Within r2SCAN, BaHOI (#186) is found to have a volume per atom of 27 Å³ per atom.

RbTlIn2Cl4 (P2/m) was studied in vdW-DF2, where its volume per atom equals 36 Å³ per atom.

Within PET-OMat-S (machine-learned potential), CoPdNi₂ (#123) is found to have a volume per atom of 12 Å³ per atom.

Ni2Ge (P63/mmc) (+2% biaxial strain in the (0001) plane) was studied in LDA, where its volume per atom equals 11 Å³ per atom.